| Formula | Symmetry | System | Functional | Remark | Result |
|---|---|---|---|---|---|
| TaNbMo5P7 | P3m1 | neutral interstitial P, periodic cell with 42 atoms | r2SCAN-L | - | density of states within about 0.4 eV of the Fermi level 0.476 states/eV per atom |
| NaLaHf2O6 | Imm2 | Sb substituting for Hf, 1 in 8 | DFT-HSE06 | - | calculated widest gap near the Fermi level 3.223 eV; calculated gap between filled and empty levels 0.000 eV |
| MgCd3Zn2Te2S4 | Cm | - | DFT-PBEsol | - | electron effective mass 0.13 m_e |
| HgAsP | R3m | (11-20) surface, 3.5 Å film | optB88-vdW | doubtful: it includes the strain energy of another functional's geometry | surface energy 0.50 J/m2 |